Computed values

Q: What does RPBE//r2SCAN+rVV10 give for the reaction O-H* + SiH2(NEt2)2 → O-SiH2(NEt2)* + HNEt2 (first ligand exchange) on mixed OH- and H-terminated Si(100)-(2×1), one of each on every dimer, OH all on one side of the dimer row (surface supercell of 1.18 nm²) (remark: not checked against measurements)?
A: The pre-reaction adsorption energy, negative when bound is 0.26 eV, the ΔE_rxn from the separated reactants to the separated products is -0.44 eV, the best-site reaction energy including product desorption, from separated reactants to separated products (best of the sites found) is -0.48 eV, the ΔE_rxn from the separated reactants to the adsorbed products, prior to desorption is -0.16 eV and the energy of desorption of the gaseous product is -0.28 eV.